Computed values

Compound, System, Functional, Remark, Result
amorphous SiO2 surface bearing 1.4 free OH groups per square nanometer, "etch step (*O)2SiF2 + HF(g) + HF(g) → (*O)SiF3 + *OH + HF(g) (HF breaking the Si-O back bond, with a second HF as the proton's relay; once the site has reacted with 1 HF), Si site, starting coordination 2 F (1.58, 1.58 Å) + 2 O (1.59, 1.61 Å), rupture of the 1.59 Å bond, lateral cell area 1.45 nm²", HSE06-D3(BJ)//r2SCAN+rVV10 with a ωB97M-V cluster correction, "r2SCAN+rVV10 missed its lab check on barriers; one patch of a glass that a learned potential made; one site of one small amorphous model; other bonds change too; the surface is metastable, as it has a lower form", activation energy from the adsorbed state 1.38 eV; E(TS) − E(separated reactants) 0.45 eV
Ge(100)-(2×1):H with one H per dimer atom, "etch step (*Ge)GeF3 + HF(g) + NH3(g) → *GeH + GeF4(g) + NH3(g) (HF breaking the last Ge-Ge back bond, with NH3 as the proton's relay; once the site has reacted with 2 HF), cell area 1.28 nm²", rev-vdW-DF2//r2SCAN+rVV10, r2SCAN+rVV10 missed its lab check on barriers; a higher saddle may lie on the way; the saddle covers only part of the step, "activation energy from the adsorbed state 1.54 eV; E(TS) − E(separated reactants) 0.37 eV; effective barrier (largest energy rise from an earlier to a later state along the pathway, including desorption) 1.74 eV"